Crystal  Space group  Theory  ΔE_mix vs. Ama2 Hg2SnSiP4 and Ama2 Cd2SnSiP4 [meV/atom]
orthorhombic CdHgSnSiP4  Ama2, #40  DFT-PBEsol  0.961